## cubic PdAs$_{2}$(100)/tetragonal LaOF(100) contact
r²SCAN+rVV10 with HSE06 band edges results
remark: this method failed a lab check: a barrier's change between two metals on one substrate
n-type barrier height: 3.62 eV
p-type barrier height: 2.77 eV

## cubic Ag(100)/cubic ScPdSb(100) contact
r²SCAN+rVV10 with HSE06 band edges results
remark: this method failed a lab check: a barrier's change between two metals on one substrate
n-type barrier height: 0.441 eV
p-type barrier height: -0.0409 eV